Computed values

C2MoSi (space group P-4m2) by WC -> mean density of states in a window of roughly ±0.4 eV centred on EF 0.652 states/eV per atom
HfPtSe2Te2 (space group P3m1), neutral hafnium vacancy, 24 atoms per supercell by DFT-LDA -> mean density of states in a window of roughly ±0.4 eV centred on EF 0.353 states/eV per atom
ZrNi4Zn (space group F-43m) by DFT (r2SCAN) -> mean density of states in a window of roughly ±0.4 eV centred on EF 0.640 states/eV per atom
Nb3Si8Ti5 (space group Cmmm) by DFT (r2SCAN) -> mean density of states in a window of roughly ±0.4 eV centred on EF 0.544 states/eV per atom
Si8Ti3Zr (space group Amm2), neutral titanium vacancy (site 1 of 2), 36 atoms per supercell by DFT (PBEsol) -> mean density of states in a window of roughly ±0.4 eV centred on EF 0.269 states/eV per atom
SnTi2Zn (space group Pmmm), neutral titanium vacancy, 32 atoms per supercell by DFT (PBEsol) -> mean density of states in a window of roughly ±0.4 eV centred on EF 0.823 states/eV per atom
Si3Ti3V2 (space group P63/mcm) by DFT-LDA -> mean density of states in a window of roughly ±0.4 eV centred on EF 0.671 states/eV per atom
B5GaN5P (space group P3m1) by GFN1-xTB (tight binding) (remark: doubtful: it relaxed to a cell whose proportions differ from the given one's by over 8%) -> mean density of states in a window of roughly ±0.4 eV centred on EF 0.262 states/eV per atom